{"formula": "molybdenum trioxide (MoO3)", "sg": "#7", "xc": "r²SCAN+rVV10", "m_h* along b [mₑ]": 2.5, "m_h at 3° to the (001) plane normal [mₑ]": 3.2, "hole effective mass at 3° from the a axis [mₑ]": 14}
{"formula": "Sc4IrAu2", "sg": "#166", "xc": "r2SCAN", "PDOS(E_F) of scandium 3d orbitals per eV per atom of Sc": 0.88, "PDOS(E_F) of iridium 5d orbitals per eV per atom of Ir": 0.37, "PDOS(E_F) of gold 5d orbitals per eV per atom of Au": 0.15}
{"formula": "BaSc(BO3)2", "sg": "#15", "xc": "r2SCAN", "conduction-band effective mass [mₑ]": 2.40}
{"formula": "KCu4As2", "sg": "R-3m", "xc": "r2SCAN", "imaginary part of the interband dielectric function at 0.5 eV": 12, "imaginary part of the interband dielectric function at 0.75 eV": 10, "imaginary part of the interband dielectric function at 1 eV": 5.3, "imaginary part of the interband dielectric function at 1.25 eV": 3.0, "imaginary part of the interband dielectric function at 1.5 eV": 2.1, "imaginary part of the interband dielectric function at 2 eV": 8.0}
{"formula": "Cr2CoNi", "sg": "Pmmm", "xc": "r2SCAN", "elastic stiffness constant C44 [GPa]": 119, "elastic stiffness constant C55 [GPa]": 165, "elastic stiffness constant C66 [GPa]": 120}
{"formula": "Y2NiPdGa4", "sg": "#38", "xc": "r2SCAN", "width of the photon-energy range with hyperbolic dispersion [eV]": 0.00, "average interband contribution to Im(ε) in the 800–2500 nm range": 27}
{"formula": "Ni3Pd2Pt6", "sg": "#2", "xc": "r2SCAN", "Drude plasma frequency [eV]": 4.17, "root-mean-square Fermi velocity [×10⁵ m/s]": 3.33, "ρλ [×10⁻¹⁶ Ω m²]": 11.7, "minimum plasma frequency [eV]": 3.59, "ħω_p (max) [eV]": 4.64, "electrical resistivity times electron mean free path (ρ·λ) for transport along the best axis [×10⁻¹⁶ Ω m²]": 10.4}
{"formula": "Hf2ZrNbN", "sg": "P4/mmm", "xc": "r2SCAN", "theoretical band gap [eV]": 0.00}